{"compound": "hexagonal GeO₂", "system": "Hf-P pair (Hf_Ge–P_Ge), charge 0, spin 1/2, about C1 symmetry, nucleus: Ge with 3 O at 1.77 to 1.79 Å, with the most spin", "method": "DD-PBE0 on HSE06 geometries", "remark": "this charge is never the stable one", "CQ(⁷³Ge) [MHz]": 8.89, "Voronoi spin population of the atom [electrons]": 0.539}